First-principles data

crystal, system, theory, net Bader charge of one zirconium atom located 4.8 Å from the centre of the defect [e]
m-ZrO2, "defect pair of lanthanum replacing zirconium and silicon replacing zirconium (La_Zr–Si_Zr), defect charge of -1", r²SCAN, 2.65